First-principles data

Within r²SCAN+rVV10, the etch step (*Ge)GeCl3 + HF(g) + H2O(g) → *GeH + GeCl3F(g) + H2O(g) (HF breaking the last Ge-Ge back bond, with H2O as the proton's relay) on slab of Ge(111) whose top-layer atoms are each capped with one H (1.25 nm² supercell) is found to have a Ge-F distance at the transition state (a bond that the reaction forms) of 1.80 Å, a O-H distance at the transition state (a bond that the reaction forms) of 0.98 Å, a Ge-H distance at the transition state (a bond that the reaction forms) of 1.85 Å, a scissile F–H bond length in the transition structure of 2.02 Å, a scissile O–H bond length in the transition structure of 1.29 Å and a TS bond distance of the Ge–Ge bond cleaved in the reaction of 3.06 Å.